Computed values

## InGeGaTe3 in P3m1, neutral Te interstitial, 24-atom cell, from the pure elements
DFT-r2SCAN results
remark: doubtful
formation energy: 2.6 eV